Computed values

Compound & Symmetry & Theory & Remark & Lattice thermal conductivity anisotropy κ_max/κ_min at 300 K (r2SCAN+U, BTE) & Minimum over directions of the lattice thermal conductivity κl at 300 K from Boltzmann transport using r2SCAN with a Hubbard U correction [W/m·K] & r2SCAN+U direction-averaged lattice thermal conductivity κL at 300 K [W/m·K] \\
\hline
W₂BaO₆ & C2/m, no. 12 & Boltzmann equation in r²SCAN+U & without scattering by spins & 2.01 & 2.17 & 3.50 \\